When hexagonal lead telluride (PbTe) (P63/mmc, No. 194) is calculated with LDA (VWN), the theoretical VBM–CBM gap is 0.00 eV. Experiment gives PbTe (cubic, Fm-3m) a band gap of 0.29 eV (300 K). When a neutral Se-on-Mo antisite in WMoSe4 (R3m) (24-atom cell, from the pure elements) is calculated with DFT-HSE06 (remark: doubtful: it includes the strain energy of another functional's geometry), the defect formation energy is 5.93 eV. When In at the Ge position in orthorhombic YAlGeO5 (Pbam, No. 55) (1-in-4 replacement) is calculated with AM05, the total spin moment per cell is 0.999 Bohr magnetons and the max. atomic spin moment ms is 0.125 Bohr magnetons. We ran DFT-r2SCAN on Nb at the Ti position in L12 TiRh3 (1-in-8 replacement) and found that its substitution energy E_sub is 0.30 eV. We ran r2SCAN+rVV10 on a neutral O-site vacancy (site 1 of 6) in triclinic BaLaZnNbO6 (P1, No. 1) (pure-element reservoirs, 40-atom supercell) and found that its defect formation energy is 5.79 eV. We ran DFT-r2SCAN on Li at the Au position (next to 6 Ga and 3 Sc) in trigonal ScAuGa (P31m, No. 157) (1-in-9 replacement) and found that its mean density of states in a window of roughly ±0.4 eV centred on EF is 0.364 states/eV per atom. When the (0001) facet of rhombohedral calcium iridate (CaIrO3) (R-3, No. 148) (9.7 Å slab) is calculated with MACE-MPA-0 (machine-learned potential), the γ_surf is 0.64 J/m². When a neutral Nb-site vacancy (site 1 of 3) in monoclinic ordered Ta1.25Nb0.75C (Cm, No. 8) (pure-element reservoirs, 36-atom supercell) is calculated with DFT-r2SCAN, the defect formation energy is 4.97 eV. We ran DFT-PBEsol on monoclinic Ba4Mo2S7O (C2/m, No. 12) and found that its K0 is 74 GPa. When hexagonal RbY2TlS4 (P-6m2, No. 187) is calculated with DFT-PBEsol, the formation energy is -1.72 eV atom⁻¹. When N at the S position in NiAs-type titanium monosulfide (1-in-18 replacement) is calculated with DFT-r2SCAN, the unit cell dimension a is 3.261 Å, the c lattice constant is 6.345 Å, the average distance from the dopant site to its 6 nearest neighbors is 2.236 Å and the atomic volume change ΔΩ/Ω0 is -1.442 %. When a neutral N self-interstitial in trigonal Nb2VCN2 (P3m1, No. 156) (pure-element reservoirs, 48-atom supercell) is calculated with r2SCAN+rVV10 (remark: doubtful: it includes the strain energy of another functional's geometry), the defect formation energy is 3.05 eV.